Calculated properties

H substituting for one Mo atom at a depth of 0.6 Å in Si-terminated Mo3Si(110), H in a side position in the vacancy, including vacancy formation; RPBE on rescaled rev-vdW-DF2 geometries (remark: the same calculation in rev-vdW-DF2 missed its lab check on pure metals); substitution energy (H taken from gaseous ½ H2, Mo returned to solid Mo) 1.70 eV; segregation energy (from the like site 4.1 Å deep, negative if this site is favored) -0.43 eV